Computed values

Calculations on Al2Ni5 (space group #166) with SevenNet-0 (machine-learned potential) yield a heat of formation of -0.43 eV/atom.
With HSE06, we obtain for Sn4AuNi (space group #123) a density of states within about 0.2 eV of the Fermi energy of 0.351 states/eV per atom.
Calculations on Bi2Os (space group #58) with r2SCAN yield a mass density of 13.86 g/cc, a mean NN distance of 2.737 angstrom, an a-axis lattice constant of 6.216 angstrom, a b-axis lattice constant of 6.983 angstrom, a lattice constant c of 3.357 angstrom and a ⟨dNN⟩ (Bi site, 4-fold coordination) of 2.835 angstrom.
Calculations on AgPtW6 (space group #200) (in the Nb6PtAg lattice) with PBEsol yield a density of states within about 0.2 eV of the Fermi energy of 1.012 states/eV per atom.